Computed values

optB88-vdW run on Ca₂CuO₃ (dicalcium cuprate) in Immm, Zn at the Cu position, 1 of 5 replaced finished: density of states within about 0.4 eV of the Fermi energy = 0.131 states/eV per atom
r²SCAN run on SrMgInAl2 in Imm2, Ca substituting for Sr, 1 in 9 finished: density of states within about 0.4 eV of the Fermi energy = 0.265 states/eV per atom